Calculated properties

Q: What does r2SCAN+rVV10 give for KNaSrBr4 (space group Imma, #74)?
A: The electron density of states mass is 0.41 m_e, the effective density of conduction states at 300 K is 6.6e+18 per cm³, the distance to the next conduction band is 1.35 eV, the hole mass is 4.6 m_e, the hole density of states mass is 4.3 m_e and the effective density of valence states at 300 K is 2.2e+20 per cm³.

Q: What does r2SCAN+rVV10 give for C17H13ClN2O (space group P-1, #2)?
A: The electron density of states mass is 4.2 m_e, the effective density of conduction states at 300 K is 2.1e+20 per cm³, the distance to the next conduction band is 0.07 eV, the hole mass is 6.2 m_e, the hole density of states mass is 5.4 m_e and the effective density of valence states at 300 K is 3.2e+20 per cm³.

Q: What does r2SCAN give for K2ThO3 (space group C2/m, #12)?
A: The electron density of states mass is 0.51 m_e, the effective density of conduction states at 300 K is 9.2e+18 per cm³, the distance to the next conduction band is 1.08 eV, the hole mass is 7.2 m_e, the hole density of states mass is 11 m_e and the effective density of valence states at 300 K is 9.3e+20 per cm³.

Q: What does r2SCAN give for Na10SrSn12 (space group I-43m, #217)?
A: The electron density of states mass is 2.4 m_e, the effective density of conduction states at 300 K is 9.1e+19 per cm³, the distance to the next conduction band is 0.25 eV, the hole mass is 1.1 m_e, the hole density of states mass is 4.6 m_e and the effective density of valence states at 300 K is 2.5e+20 per cm³.

Task: estimate the r2SCAN result for Tl2CoNp3O12 (space group C2/m, #12).
Answer: electron density of states mass 35 m_e, effective density of conduction states at 300 K 5.2e+21 per cm³, distance to the next conduction band of its spin 0.00 eV, hole mass 12 m_e, hole density of states mass 6.1 m_e and effective density of valence states at 300 K 3.8e+20 per cm³

Task: estimate the r2SCAN+rVV10 result for CsAgH2I4 (space group I222).
Answer: electron density of states mass 0.38 m_e, effective density of conduction states at 300 K 5.8e+18 per cm³, distance to the next conduction band 0.72 eV, hole mass 1.4 m_e, hole density of states mass 5.7 m_e and effective density of valence states at 300 K 3.4e+20 per cm³

Task: estimate the r2SCAN+U+rVV10 result for WSe6ICl6 (space group P-1, #2).
Answer: electron density of states mass 2.1 m_e, effective density of conduction states at 300 K 7.4e+19 per cm³, distance to the next conduction band of its spin 0.06 eV, distance to the conduction bottom of the other spin 0.30 eV, hole mass 2.6 m_e and hole density of states mass 3.5 m_e

Q: What does r2SCAN give for perovskite SrTaO2N (space group I4/mcm, #140)?
A: The electron density of states mass is 0.99 m_e, the effective density of conduction states at 300 K is 2.5e+19 per cm³, the distance to the next conduction band is 0.01 eV, the hole mass is 0.41 m_e, the hole density of states mass is 0.88 m_e and the effective density of valence states at 300 K is 2.1e+19 per cm³.